HSE06 gives a Ti3Ir2NiInAl2(010) slab (space group No. 38) (slab thickness = 12.5 Å) a near-Fermi-level density of states (DOS, window half-width ≈ 0.2 eV) of 0.485 states/eV per atom.
r²SCAN gives a (10-10) film of Mn2AlO6 (about 8 Å thick (on the ordered crystal's own axes), with Fe for the outermost Mn) a total magnetic moment per atom of 0.7 μB/atom.
optB88-vdW gives a neutral Va_Mg center (site 3 of 3) in CaMg6ZnO8 (space group No. 123) (32-atom simulation cell) (remark: doubtful: the moment doesn't fit the electron count, so bands are partly filled on this k-mesh) a cell spin magnetic moment of 1.778 Bohr magnetons and a highest spin magnetic moment among all atomic sites of 0.225 Bohr magnetons.
r²SCAN gives a neutral Va_Fe center in YFeSi (space group No. 129) (24-atom cell, μ_i = μ_i(pure element)) a defect formation energy of 0.8 eV.